DFT results

Crystal	Symmetry	Case	Method	Remark	Result
Y$_{4}$Au$_{3}$Zn	P4/mmm	(001) in-plane biaxial strain of -3%	r²SCAN	-	DOS within ~0.2 eV of E$_{F}$ 0.582 states/eV per atom; average in-plane normal stress (+ tensile, − compressive) -3.870 GPa
InAg$_{2}$Sb	P2$_{1}$/m	-	r2SCAN+rVV10	-	DOS within ~0.2 eV of E$_{F}$ 0.334 states/eV per atom
WIr$_{5}$Al$_{4}$	P4/mmm	-	r²SCAN	-	DOS within ~0.2 eV of E$_{F}$ 0.210 states/eV per atom
MoAlO$_{2}$	R$\bar{3}$m	at a pressure of 4 GPa	HSE06	-	DOS within ~0.2 eV of E$_{F}$ 0.179 states/eV per atom; mean magnitude of the group velocity on the Fermi surface 8.861 10⁵ m/s
Fe$_{3}$GaN	Cmcm	-	HSE12s	doubtful: it relaxed to a cell whose proportions differ from the given one's by over 8%	DOS within ~0.2 eV of E$_{F}$ 0.221 states/eV per atom; near-E$_{F}$ spin polarization -7.01 %; maximum site-projected spin moment 3.431 μ_B
3R-NbS$_{2}$	-	-	LDA	doubtful: the average over energy may be far from the value at the Fermi level itself, and can even change the other way	DOS within ~0.2 eV of E$_{F}$ 0.885 states/eV per atom
Ta$_{6}$InBi	Pm$\bar{3}$	-	r2SCAN+rVV10	-	DOS within ~0.2 eV of E$_{F}$ 1.103 states/eV per atom
K$_{2}$TaBr$_{6}$	Fm$\bar{3}$m	-	PBEsol+SOC	-	DOS within ~0.2 eV of E$_{F}$ 0.824 states/eV per atom
Pt$_{3}$In	I4/mmm	+2.4% axial strain in the [110] direction	HSE03	-	DOS within ~0.2 eV of E$_{F}$ 0.612 states/eV per atom; mean magnitude of the group velocity on the Fermi surface 4.517 10⁵ m/s; strain energy per atom 2.842 meV per atom; applied uniaxial stress (σ > 0 for tension) 1.921 GPa
ZnSc$_{2}$GeO$_{6}$	P4/mmm	-	PBEsol	-	DOS within ~0.2 eV of E$_{F}$ 0.142 states/eV per atom
Hg2Sn2STe3	Pmmm	-	PBEsol	-	DOS within ~0.2 eV of E$_{F}$ 0.366 states/eV per atom
Rb2AgF5	P4/mmm	-1.5% uniaxial strain along [100]	r²SCAN	-	DOS within ~0.2 eV of E$_{F}$ 0.632 states/eV per atom; strain energy per atom 0.773 meV per atom; applied uniaxial stress (σ > 0 for tension) -0.499 GPa
Hf4VMoN4	Cm	-	v2-sregTM	-	DOS within ~0.2 eV of E$_{F}$ 0.407 states/eV per atom
TaRuCu$_{4}$	F$\bar{4}$3m	-	optB86b-vdW	-	DOS within ~0.2 eV of E$_{F}$ 0.651 states/eV per atom
Tl4SSe	C2/m	-2.4% biaxial strain in the (010) plane	LDA	-	DOS within ~0.2 eV of E$_{F}$ 0.102 states/eV per atom
TiMn$_{4}$Al	F$\bar{4}$3m	-	rSCAN	-	DOS within ~0.2 eV of E$_{F}$ 1.222 states/eV per atom
HfTe	P6$_{3}$/mmc	-	OFR2	-	DOS within ~0.2 eV of E$_{F}$ 0.322 states/eV per atom
Pt$_{5}$NiAu$_{4}$	P4/mmm	-	TASK	-	DOS within ~0.2 eV of E$_{F}$ 0.622 states/eV per atom; near-E$_{F}$ spin polarization -24.00 %; maximum site-projected spin moment 1.097 μ_B
K$_{4}$Au$_{4}$SnSi	C2	-	PBEsol	-	DOS within ~0.2 eV of E$_{F}$ 0.259 states/eV per atom
MgIrLi$_{2}$	I4/mmm	-	LDA	doubtful	DOS within ~0.2 eV of E$_{F}$ 0.476 states/eV per atom; mean magnitude of the group velocity on the Fermi surface 4.458 10⁵ m/s
Sc$_{3}$AgZn$_{2}$	P$\bar{3}$m1	-	PBEsol	-	DOS within ~0.2 eV of E$_{F}$ 0.914 states/eV per atom
Cd$_{6}$Ag$_{2}$Ga	P$\bar{3}$m1	-	SOGGA	-	DOS within ~0.2 eV of E$_{F}$ 0.275 states/eV per atom
V$_{3}$Ni$_{4}$	I4/mmm	-	r²SCAN	-	DOS within ~0.2 eV of E$_{F}$ 0.785 states/eV per atom
Co$_{2}$CuAl$_{4}$	R$\bar{3}$m	-	HLE17	-	DOS within ~0.2 eV of E$_{F}$ 0.363 states/eV per atom